Computed values

Within DFT (r2SCAN), La4Ir2Rh (C2/m, #12) is found to have a minimum distance between any two atoms of 2.809 Å.

Y3RhNi (P21/m) was studied in DFT (r2SCAN), where its minimum distance between any two atoms equals 2.371 Å.

Au3Ag4In2 (C2/m) was studied in DFT (r2SCAN), where its minimum distance between any two atoms equals 2.878 Å.

Within hybrid DFT (HSE06), Sc2Ge2Se5 (Cm) is found to have a minimum distance between any two atoms of 2.592 Å.

Ta6Ru5Rh (C2/m, #12) was studied in DFT (r2SCAN), where its minimum distance between any two atoms equals 2.631 Å.

Within DFT-PBEsol, Sr3Mg2Al4 (C2/m, #12) is found to have a minimum distance between any two atoms of 2.724 Å.

Within DFT (r2SCAN), Sc6O5 (C2/m, #12) is found to have a minimum distance between any two atoms of 2.199 Å.